Calculated properties

TPSSh predicts that the Nb-Os-Ni-Sn compound Nb2OsNiSn2 (I-42d) has a calculated lowest direct band-gap energy E_dir of 0.926 eV.
B3LYP gives Si3Ge2Sn (I-4m2) (+1.2% uniaxial deformation along [001]) a calculated lowest direct band-gap energy E_dir of 1.384 eV.